compound	space group	system	method	remark	result
Y<sub>4</sub>Ga<sub>2</sub>SnGe<sub>3</sub>	No. 8	-	hybrid DFT (HSE06)	-	calculated band-gap energy 0.00 eV
Ca<sub>2</sub>MgPAs	No. 36	-	PET-MAD-S 1.6 (machine-learned potential)	-	compression modulus 49 GPa
Ca2CuO3	Immm	Br substituting for O (next to 1 Cu), 1 in 15	r2SCAN+D4	-	N(E) within ~0.4 eV of E<sub>F</sub> 0.177 states/eV per atom
BeCu<sub>2</sub>Cl<sub>4</sub>	No. 121	-	GFN1-xTB (tight binding)	doubtful	hole effective mass (harmonic mean over directions) 4.201 m0
Ru<sub>2</sub>Al<sub>3</sub>	No. 139	Pt<sub>Al</sub> defect (next to 6 Al and 8 Ru), with 6.67% platinum	hybrid DFT (HSE06)	-	N(E) within ~0.4 eV of E<sub>F</sub> 0.135 states/eV per atom
hexagonal delafossite YCuO<sub>2</sub>	-	Bi<sub>Cu</sub> defect, 1/8 substitution	r2SCAN+D3(BJ)	doubtful: the moment doesn't fit the electron count, so bands are partly filled on this k-mesh	total magnetization of the cell 1.774 μ_B; maximum site-projected spin moment 0.240 μ_B
Mg<sub>2</sub>Ir<sub>2</sub>Si (100)	No. 127	9.1 Å thick film	hybrid DFT (HSE06)	doubtful	N(E) within ~0.2 eV of E<sub>F</sub> 0.379 states/eV per atom
Au2BrI	Cmme	Zn substituting for Au (6-fold site), 1 in 16	r2SCAN+D3(BJ)	doubtful: a label or description may not fit the structure that was computed	⟨d⟩ from the doped site to its 6 NNs 2.787 angstrom
Pt<sub>3</sub>Pd<sub>4</sub>Au	No. 12	Au<sub>Pd</sub><sup>0</sup> defect (next to 3 Au, 4 Pd and 5 Pt), vs. pure elements, 32 atoms/cell	DFT (r2SCAN)	-	ΔE<sub>f</sub> 0.11 eV
Au1 Cl4 K1	P2₁/c, monoclinic	neutral gold monovacancy (V_Au) (site 2 of 2), supercell of 24 atoms	r2SCAN+D3(BJ)	-	total magnetization of the cell 1 μ_B; maximum site-projected spin moment 0.394 μ_B
PdP<sub>2</sub>S<sub>6</sub>	No. 5	ultrathin sheet, 3 ML	v2-sregTM	-	calculated minimum vertical band gap 1.028 eV
TaNbCrRu	-	(110) film, about 11 Å thick, with Ti for the outermost Cr	DFT (PBEsol)	-	average nearest-neighbor distance 2.634 angstrom; thickness excluding van der Waals radii 9.134 angstrom; distance from a substituent to the closest unsubstituted atom of the slab 2.678 angstrom
Pd₁₄FeNb	#123	substitutional Co on the Pd site (site 4 of 5), 1/28 substitution	DFT (PBEsol)	-	N(E) within ~0.4 eV of E<sub>F</sub> 1.003 states/eV per atom; spin polarization near the Fermi level -14.13 %; total magnetization of the cell 10.63 μ_B; maximum site-projected spin moment 3.251 μ_B
NiCuAl<sub>2</sub>	No. 225	Li<sub>Cu</sub> defect, 1/8 substitution	PET-OMat-S (machine-learned potential)	-	substitutional energy 0.00 eV
SrMgGa<sub>4</sub> (11-20)	No. 187	11.0 Å thick film	DFT (PBEsol)	-	N(E) within ~0.2 eV of E<sub>F</sub> 0.468 states/eV per atom
Y4ScCu5	P4/mmm	(101) surface, 13.3 Å film	DFT (r2SCAN)	-	N(E) within ~0.2 eV of E<sub>F</sub> 0.665 states/eV per atom
MgY<sub>2</sub>AlN	No. 123	Mg<sub>Al</sub><sup>0</sup> defect, 40 atoms per supercell	DFT (PBEsol)	-	N(E) within ~0.4 eV of E<sub>F</sub> 0.336 states/eV per atom
Hg2Zn3Se2Te3	Cm	neutral O interstitial, 30-atom cell	DFT (r2SCAN)	-	maximum host-atom displacement 0.438 angstrom
Mg<sub>2</sub>Cd<sub>3</sub>ZnSe<sub>6</sub>	No. 8	Ag<sub>Cd</sub> defect (site 2 of 3), 1/9 substitution	DFT (r2SCAN)	-	a-axis lattice constant 15.67 angstrom; b-axis lattice constant 4.188 angstrom; cell parameter along the c axis 10.15 angstrom; ⟨d⟩ from the doped site to its 4 NNs 2.626 angstrom; relative change in mean atomic volume -0.538 %
Sr2Ag3In4Sn	P-4m2	neutral Ag vacancy (5-fold site), 30-atom cell, from the pure elements	PET-MAD-S 1.6 (machine-learned potential)	-	ΔE<sub>f</sub> 0.62 eV
CoAuCuSn<sub>3</sub> (10-10)	No. 164	7.0 Å thick film	DFT (PBEsol)	-	vacuum work function 4.25 eV
Sc3HfAl8	P3m1	-	DFT (LDA)	-	N(E) within ~0.4 eV of E<sub>F</sub> 0.545 states/eV per atom
Cd2SSe	I41/amd	neutral Cd vacancy, 32-atom cell, from the pure elements	DFT (r2SCAN)	-	ΔE<sub>f</sub> 2.88 eV
L12 Fe3Pt	Pm-3m	W substituting for Pt, 1 in 8	PBEsol+DMFT	-	largest persistent d-electron local moment in the paramagnet 1.829 μ_B; largest instantaneous d-electron local moment 2.419 μ_B
Sc3Au2Al3Zn	Cm	-	hybrid DFT (HSE06)	-	calculated band-gap energy 0.00 eV
Ba<sub>2</sub>SrMnO<sub>6</sub>	No. 225	-	OFR2	doubtful: it includes the strain energy of another functional's geometry	heat of formation -2.31 eV/atom
CaFe<sub>2</sub>BiO<sub>6</sub>	No. 146	-	N12	-	N(E) within ~0.4 eV of E<sub>F</sub> 0.600 states/eV per atom; spin polarization near the Fermi level -54.82 %; maximum site-projected spin moment 2.621 μ_B
LaCoC	P21/c	-	hybrid DFT (HSE06)	doubtful: it includes the strain energy of another functional's geometry	heat of formation -0.02 eV/atom
Sc<sub>3</sub>BiTe<sub>2</sub> (001)	No. 139	8.8 Å thick film	hybrid DFT (HSE06)	-	N(E) within ~0.2 eV of E<sub>F</sub> 0.462 states/eV per atom
Ti<sub>4</sub>Fe<sub>2</sub>PdPtSb<sub>4</sub>	No. 82	-	MACE-MPA-0 (machine-learned potential)	-	heat of formation -0.61 eV/atom
Mg2Pt	I4/mcm	(101) surface, 10.5 Å film	DFT (r2SCAN)	-	calculated band-gap energy 0.00 eV
V3FePt12	P4/mmm	-	DFT (PBEsol)	-	compression modulus 270 GPa